silicon carbide (SiC) (space group P6₃mc, hexagonal), He interstitial at the Si-core 90° basal Shockley partial dislocation, 4H polytype, Burgers vector 1/3⟨1-100⟩, line along ⟨11-20⟩, glide plane (0001), core structure: glide set, with the single-period reconstruction, one defect per 12.3 Å of line by HSE06 on r²SCAN geometries (remark: not checked against measurements) => ground-state charge of the core-segregated defect with E_F at the middle of the band gap 0.00 e, stable q (bulk site, E_F − E_V = E_g/2) 0.00 e